First-principles data

When Rb<sub>4</sub>AlIn<sub>3</sub>Bi<sub>4</sub>H<sub>4</sub> (P3m1) is calculated with LAK (remark: doubtful: it includes the strain energy of another functional's geometry), the ΔH<sub>mix</sub> relative to RbInBiH (P3m1) and RbAlBiH (P3m1) is 2.087 meV atom⁻¹.